DFT-PBEsol run on Cd2ZnMn6V3 (Cmmm) (remark: doubtful) finished: enthalpy of mixing ΔH_mix from the P4/mmm end members VMn2Zn and VMn2Cd = 23.40 meV atom⁻¹, Voigt-Reuss-Hill Poisson ratio ν_VRH = 0.280, longitudinal acoustic velocity (polycrystalline average) = 5.546 km/s, transverse acoustic velocity vT in polycrystalline form = 3.066 km/s, θD^el = 431.2 K
DFT-r2SCAN run on Cd3SSeTe (Imm2), on the lattice of Hg3SSeTe finished: average distance from each atom to its closest neighbor = 2.663 angstrom, average nearest-neighbor distance at the 4-coordinate Cd site = 2.701 angstrom
SOGGA run on Al4Ta (I4/m) finished: density of electronic states g(E) within roughly 0.2 eV on either side of the Fermi level = 0.563 states/eV per atom
MS1 run on Pd2Si (palladium silicide) (R-3m) finished: density of electronic states g(E) within roughly 0.2 eV on either side of the Fermi level = 0.236 states/eV per atom, ΔE (vs. P-62m phase) = 97.73 meV atom⁻¹
DFT-HSE06 run on Ag2SrSiS4 (I222) finished: volume = 22.2 Å³ per atom
SCAN run on MoBaS4 (I41/a) finished: computed band gap Eg = 1.30 eV
PET-OMat-S+D3(BJ) (machine-learned potential) run on ZnCu2SiSSe3 (Cm), biaxially strained by -0.8% in the (001) plane finished: volume = 19.9 Å³ per atom
GFN1-xTB (tight binding) run on GeSiC (P3m1), under an applied pressure of 9 GPa finished: volume = 14.3 Å³ per atom
PET-OMAD-S (machine-learned potential) run on WGe2 (I4/mmm) finished: volume = 14.9 Å³ per atom
SCAN+rVV10 run on Co2P2O7 (C2/m) finished: net magnetic moment μ = 0.55 Bohr magnetons per atom
HSE06+BSE run on Ga2AlBN4 (P-42m), +0.75% shear strain between [100] and [001] finished: BSE refractive index at 589 nm = 2.401
DFT-HSE06 run on Zr2N2Te (P63/mmc), biaxially strained by -2% in the (0001) plane finished: computed band gap Eg = 0.00 eV